First-principles data

Formula & Space group & Case & Theory & Result \\
\hline
YSc2InN4 & Pmm2 & +2.4% biaxial strain in the (001) plane & SevenNet-0 (machine-learned potential) & total energy per atom referenced to zero strain 15.54 meV/atom; average in-plane stress (tensile positive) 8.049 GPa \\
titanium tungsten oxide (TiWO$_{5}$) & I4mm & at 9 GPa & DFT (LDA) & calculated smallest direct gap 0.622 eV \\